Formula & Symmetry & Functional & Result & observed \\
\hline
HfNiTe2 & Cmce & r²SCAN+rVV10 & unscreened plasma energy of free electrons 1.69 eV; least unscreened plasma energy over polarisations 0.95 eV; lowest plasmon 17.96 eV; sunlight absorbed by an opaque piece 61 %; daylight through a 10 nm film 42 %; width of hyperbolic range 0.00 eV & - \\
HfIrPdIn & F-43m & r2SCAN meta-GGA & bulk modulus 187 GPa & - \\
AlInPt4Y2 & P-3m1 & r2SCAN meta-GGA & bulk modulus 137 GPa & - \\
Rh5Y2B2Sb & P4/mbm & r2SCAN meta-GGA & volume 14.8 Å³/atom & - \\
Li6H4O & Cmcm & r2SCAN meta-GGA & hole mass (along a) 0.61 m_e & - \\
pentavanadium trisilicide (V5Si3) & I4/mcm & r2SCAN meta-GGA & energy of formation -0.62 eV/atom & formation enthalpy = -0.52 eV/atom (298 K) \\
C2H7O8P2Yb & P-1 & r²SCAN+rVV10 & elastic constant (C44) 16.5 GPa; elastic constant (C55) 20.7 GPa; elastic constant (C66) 18.8 GPa; elastic constant (C14) 7.0 GPa; elastic constant (C15) -4.6 GPa; elastic constant (C16) -3.7 GPa & - \\
Zn3Cu & P6_3/mmc & r2SCAN meta-GGA & interband ε2 (3 eV) 21; interband ε2 (5 eV) 4.2 & - \\
Ir2B3 & C2/m & r2SCAN meta-GGA & energy of formation -0.11 eV/atom & - \\
AlNiLa & Pnma & r2SCAN meta-GGA & mean Bader basin volume (La) 22.3 Å³; mean Bader basin volume (Ni) 22.4 Å³; mean Bader basin volume (Al) 15.0 Å³ & - \\
AlZnTa4C2 & P-6m2 & r2SCAN meta-GGA & unscreened plasma energy of free electrons 3.78 eV; least unscreened plasma energy over polarisations 2.75 eV; lowest plasmon 19.62 eV; plasmonic quality −ε1/ε2 at 633 nm 0.10; sunlight absorbed by an opaque piece 46 %; daylight through a 10 nm film 32 % & - \\
Pt8PdY3 & R3m & r2SCAN meta-GGA & mean interband ε2 from 800 to 2500 nm 43 & - \\